Calculated properties

(112)-oriented tetragonal PtTlPb surface (space group P4/nmm) by r2SCAN+rVV10 → work function 4.2 eV
ZrNiSb (space group Pnma), (210) surface, no spin by DFT (r2SCAN) → work function 4.0 eV
MgPd8Sb2 (space group Immm), (001) surface by DFT (r2SCAN) → work function 4.8 eV
(210)-oriented cubic LiNiIn2 surface (space group Fm-3m), non-spin-polarized by r2SCAN+rVV10 → work function 3.5 eV